Computed values

compound  symmetry  functional  density of states within about 0.2 eV of the Fermi energy [states/eV per atom]
Ta₄GeC₃  P4̄3m  vdW-DF-cx  0.372